H-terminated Si(100)-(2×1) (one H per dimer atom), band of the antisymmetric C-H stretch of CH3 bonded to C (2 modes per cell) at the reacting site after the step Si-H* + Hf(NEtMe)4 → Si-NEtMe* + HfH(NEtMe)3, 1.2 nm² surface cell / DFT-PBEsol (remark: the product may have lower forms) / intensity-weighted band center in the harmonic approximation: 3031 cm^-1
4H-SiC in P63mc, P on Si's site next to interstitial N, 4H polytype, charge 0, Cs symmetry, local vibrational mode: the highest of 3, an asymmetric C-N-P stretch / HSE06 at r2SCAN's lattice / harmonic vibrational wavenumber: 1411 cm^-1
hydroxylated monoclinic HfO2(-111), with 2.3 terminal OH and 2.3 bridging OH per nm², band of the bend of OH bonded to two Hf (mixed with the skeletal bend at OH bonded to two Hf; symmetric Hf-O stretch of OH bonded to two Hf; the 5th highest in wavenumber of 5 such; 2 modes per cell) at the reacting site after the step O-H* + HfCl4 → O-HfCl3* + HCl, 1.3 nm² cell / rev-vdW-DF2 (remark: such values missed their lab check in r2SCAN+rVV10; the product may have lower forms; less sure, as it couples to atoms that were held) / intensity-weighted band center in the harmonic approximation: 479 cm^-1
germanium (100)-(2×1) surface with one OH group and one hydrogen atom per dimer and the groups lined up on one side of the row, band of the bend of GeH bonded to three Ge (6 modes per cell) at the reacting site after the step O-H* + HfCl4 → O-HfCl3* + HCl, 1.3 nm² surface cell / r2SCAN+rVV10 (remark: the product may have lower forms) / intensity-weighted band center in the harmonic approximation: 548 cm^-1 / vibrational wavenumber in the harmonic approximation with hydrogen exchanged for deuterium: 391 cm^-1
α-quartz SiO2(10-10) with 7.6 vicinal silanols per nm², band of the O-H stretch of hydrogen-bonded OH bonded to Si (5 modes per cell), 1.3 nm² surface cell / DFT-PBEsol (remark: such values missed their lab check in r2SCAN+rVV10) / intensity-weighted band center in the harmonic approximation: 3119 cm^-1
α-aluminum oxide, complex of O-site C and O-site C (C_O–C_O), charge -1, C1 symmetry, local vibrational mode: the 2nd highest of 2 / DFT (r2SCAN) (remark: its lab check passed, but had no case like this; may lie within the host's longitudinal optical band) / harmonic vibrational wavenumber: 920 cm^-1 / harmonic vibrational frequency with carbon-13 substituted for both of the defect's carbon-12 atoms: 910 cm^-1 / ω_harm (¹⁶O → ¹⁸O at a nearby O): 908 cm^-1
β-Si3N4(0001) with 6.0 NH2 and 6.0 NH per nm², band of the C-H stretch of CH3 bonded to N (the 2nd highest in wavenumber of 4 such; one mode per cell) at the reacting site after the step N-H* + Hf(NEtMe)4 → N-Hf(NEtMe)3* + HNEtMe, 1.5 nm² cell / r2SCAN+rVV10 (remark: such values missed their lab check in r2SCAN+rVV10; the product may have lower forms) / ω_harm: 3070 cm^-1 / Morse-corrected vibrational frequency: 2942 cm^-1 / vibrational wavenumber in the harmonic approximation with hydrogen exchanged for deuterium: 2266 cm^-1
gaseous Ir(O)H2⁺, triplet, cation of: dihydridooxoiridium / ωB97X-D3(BJ) / vibrational wavenumber in the harmonic approximation (mode 1 out of 6, lowest first): 667 cm^-1 / vibrational wavenumber in the harmonic approximation (mode 2 out of 6, lowest first): 710 cm^-1 / vibrational wavenumber in the harmonic approximation (mode 3 out of 6, lowest first): 803 cm^-1 / vibrational wavenumber in the harmonic approximation (mode 4 out of 6, lowest first): 997 cm^-1 / vibrational wavenumber in the harmonic approximation (mode 5 out of 6, lowest first): 2427 cm^-1 / vibrational wavenumber in the harmonic approximation (mode 6 out of 6, lowest first): 2450 cm^-1
bixbyite indium(III) oxide, complex of In-site Al and H in an interstitial position (Al_In–Hᵢ), charge +1, C1 symmetry, local vibrational mode: the highest of 4, mainly a stretch of O-H / RPBE at r2SCAN's lattice (remark: rough, as the stretch pulls hard on its neighbours) / harmonic vibrational wavenumber: 3311 cm^-1
TiN(111), with a full layer of NH in the places of the next N, band of the N-H stretch of NH bonded to three Ti (12 modes per cell), 0.9 nm² surface cell / DFT-PBEsol (remark: such values missed their lab check in r2SCAN+rVV10; an idealized termination) / intensity-weighted band center in the harmonic approximation: 3419 cm^-1
AlN(10-10), with one NH2 on each top Al and one H on each top N, band of the scissor of NH2 bonded to Al (mixed with the scissor of NH2 bonded to Al and Mo; 5 modes per cell) at the reacting site after the step N-H* + MoO2Cl2 → N-MoO2Cl* + HCl, 0.9 nm² cell / r2SCAN+rVV10 (remark: the product may have lower forms) / intensity-weighted band center in the harmonic approximation: 1569 cm^-1 / vibrational wavenumber in the harmonic approximation with hydrogen exchanged for deuterium: 1157 cm^-1
gaseous C(OH)⁺, singlet, cation of: hydroxocarbon / ωB97X-D3(BJ) / vibrational wavenumber in the harmonic approximation (mode 1 out of 4, lowest first): 167 cm^-1 / vibrational wavenumber in the harmonic approximation (mode 2 out of 4, lowest first): 175 cm^-1 / vibrational wavenumber in the harmonic approximation (mode 3 out of 4, lowest first): 1987 cm^-1 / vibrational wavenumber in the harmonic approximation (mode 4 out of 4, lowest first): 3461 cm^-1
gallium(III) nitride, complex of Ga-site Li and Li in an interstitial position (Li_Ga–Liᵢ), charge -1, Cs symmetry, local vibrational mode: the 6th highest of 9 found about its light atoms, in a phonon gap / DFT (r2SCAN) (remark: its lab check passed, but had no case like this; further local modes may be missing) / harmonic vibrational wavenumber: 465 cm^-1 / harmonic wavenumber (⁶Li in place of ⁷Li at both of the defect's Li): 473 cm-1 / harmonic LVM frequency for ¹⁵N instead of ¹⁴N at one nitrogen located 1.85 Å from the defect lithium: 458 cm^-1
rutile SnO2 in P42/mnm, interstitial H, charge +1, Cs symmetry, local vibrational mode: the 2nd highest of 3, a bend or wag of H across its bond to O / RPBE at r2SCAN's lattice / harmonic vibrational wavenumber: 1183 cm^-1